RPBE run on 2H-tungsten(IV) selenide, chlorine substitutional on selenium, 2H polytype, lattice parameters from experiment, C3v defect in the +1 charge state finished: mean distance from Cl to 3 W neighbours (for the defect's Cl) = 2.475 Å